DFT results

At the r²SCAN level, orthorhombic perovskite barium metaplumbate shows a lowest zone-center optical phonon frequency (negative if imaginary) of 64.46 cm-1.

At the PBE+D3(BJ) level, 1T-hafnium diselenide ([11-20]–[0001] shear strain: +3.6%) (remark: doubtful: the gap is so narrow that the bands may be inverted) shows an effective mass of electrons of 0.39 m_e.

According to GFN1-xTB (tight binding), hexagonal RePt9 (P-6m2) (at p = 6 GPa) (remark: doubtful: it relaxed to a cell whose proportions differ from the given one's by over 8%) has a volume per atom of 16.8 Å³ per atom.

According to r2SCAN+rVV10, trigonal Sn2PtS5Se (P3m1) (+1% uniaxial deformation along [0001], cell otherwise fixed) has a computed band gap Eg of 0.70 eV.